Computed values

At the r2SCAN + harmonic transition-state theory level, an O vacancy near the interface of HfSiO4 on Si(001) (0.4 Å into the amorphous HfSiO4 from interface 1, the upper (001) face of Si against HfSiO4, total charge +2, reaction: H in the O vacancy + H on a nearby anion → the vacancy + H2) (remark: one path at one site in one model; only H's modes are counted; no tunnelling; not checked against measurements) shows a kinetic isotope effect on the reverse rate, hydrogen over deuterium (at 125 °C) of 2.1 and a kinetic isotope effect on the reverse rate, hydrogen over deuterium (at 400 °C) of 2.0.
According to r2SCAN + harmonic transition-state theory, a regular Si-Si bond near the SiO2/strained-Si0.75Ge0.25(001) interface (lattice-matched in plane to Si) (1.5 Å into the Si0.75Ge0.25 from interface 1, total charge 0, reaction: Si-Si + HF → Si-F + H-Si) (remark: one path at one site in one model; only H's modes are counted; no tunnelling; not checked against measurements) has a kinetic isotope effect on the reverse rate, hydrogen over deuterium (at 125 °C) of 2.4 and a kinetic isotope effect on the reverse rate, hydrogen over deuterium (at 400 °C) of 1.8.
According to r2SCAN + harmonic transition-state theory, a normal Si-O bond close to the 4H-SiC(11-20)/SiO2 interface (0.2 Å into the 4H-SiC from interface 1, total charge 0, reaction: Si-O + H2O → Si-OH + H-O) (remark: one path at one site in one model; may include a change elsewhere in the stack; the products have a lower arrangement; only H's modes are counted, with one too many at the saddle; no tunnelling; not checked against measurements) has a kinetic isotope effect on the reverse rate, hydrogen over deuterium (at 125 °C) of 1.0 and a kinetic isotope effect on the reverse rate, hydrogen over deuterium (at 400 °C) of 1.0.
At the r2SCAN + harmonic transition-state theory level, V_O near the SiO2/relaxed Si0.25Ge0.75(001) interface (0.1 Å into the Si0.25Ge0.75 from interface 1, total charge 0, reaction: Si-Si + HF → Si-F + H-Si) (remark: one path at one site in one model; an end point may not be fully relaxed; the path dips below its end; only H's modes are counted; no tunnelling; not checked against measurements) shows a kinetic isotope effect on the reverse rate, hydrogen over deuterium (at 125 °C) of 2.3 and a kinetic isotope effect on the reverse rate, hydrogen over deuterium (at 400 °C) of 1.8.